Calculated properties

compound; symmetry; functional; average hole effective mass [m₀]
K3Mn2H2F5; Immm; r²SCAN+rVV10, without spin-orbit coupling, averaged at 300 K, over all directions; 1.76
α-quartz SiO2; P3221; r²SCAN, averaged at 300 K, over all directions; 4.84
NaGaSe2; I-42d; r²SCAN+rVV10, without spin-orbit coupling, averaged at 300 K, over all directions; 0.64
BaSiO3; P63/mmc; r²SCAN, averaged at 300 K, over all directions; 3.10
Cs4AuI3; Im-3m; r²SCAN+rVV10, without spin-orbit coupling, averaged at 300 K, over all directions; 1.79
Cd4ZnS5; R3m; r²SCAN, averaged at 300 K, over all directions; 1.03